- 4H-SiC(0001) with a monolayer of OH (one on each top-layer Si), etch step (*C)3Si(OH) + HF(g) → (*C)3SiF + H2O(g) (HF replacing OH), simulation box with 0.98 nm² in-plane area: r2SCAN+rVV10 (remark: this method missed its lab check on barriers; on the hexagonally stacked one of this polytype's two terraces) Ea (from the adsorbed state) 1.57 eV, ΔETS vs. isolated reactants 1.03 eV, backward barrier from the surface-bound products 1.68 eV
- H-terminated Si(001)-(2×1) under +1.5% biaxial strain, reaction SiH4(g) + H* → SiH3* + H2(g) (exchange with a surface group; the molecule's Si atom gives one of its own H atoms to the leaving group, and takes the surface's) at a surface Si atom, slab model with a 2.44 nm² lateral cell: ωB97M-V//r2SCAN+rVV10 with a CCSD(T) cluster correction (remark: not checked against measurements) Ea from the adsorbed state 2.64 eV, energy of the transition state above the separated reactants 2.37 eV, backward barrier from the adsorbed products 2.54 eV, overall kinetic barrier for reaction and desorption (largest cumulative climb between any state and a later one) 2.64 eV
- H-covered diamond(111), reaction CH3(g) + H* → CH4(g) (abstraction by a radical) at a surface C atom, slab model with a 0.88 nm² lateral cell: r2SCAN+rVV10 (remark: this method missed its lab check on barriers) Ea from the adsorbed state 0.35 eV, energy of the transition state above the separated reactants 0.23 eV, backward barrier from the adsorbed products 0.66 eV, overall kinetic barrier for reaction and desorption (largest cumulative climb between any state and a later one) 0.35 eV
- bare (001) face of TiSi2 in the C54 structure (Strukturbericht notation), reaction Mo(NMe2)4 → Mo(NMe2)3* + NMe2* (Mo(NMe2)4 = tetrakis(dimethylamido)molybdenum), 1.57 nm² of surface per supercell: optB88-vdW//r2SCAN+rVV10 (remark: r2SCAN+rVV10 missed its lab check on barriers; its electronic state is in doubt; other bonds change too; the slab has a lower form) activation barrier relative to the adsorbed state 0.81 eV, saddle-point energy relative to the isolated reactants -3.44 eV